At the r²SCAN+D3(BJ) level, Ga2PbBr6 (gallium lead bromide) (space group No. 146) shows an effective mass of electrons of 0.51 m0.

At the r²SCAN+rVV10 level, Ni2AuIn2 intermetallic (space group No. 127) shows a density of states within about 0.2 eV of the Fermi energy of 0.487 states/eV per atom.